{"compound": "diffusion of chlorine along the Σ3 (112)[1-10] symmetrical tilt grain boundary in body-centered cubic tungsten", "method": "PBEsol", "remark": "the same calculation in r2SCAN missed its lab check; may depend on the cell's width", "migration barrier of the pair of substitutional Cl and a vacancy on W sites (along [1-10]) [eV]": 2.81}